DFT results

| formula | space group | theory | electronic density of states near the Fermi level (within about 0.2 eV) [states/eV per atom] |
|---|---|---|---|
| yttrium zirconium nitride Y2Zr2N3 | C2/m, monoclinic | HSE06 | 0.277 |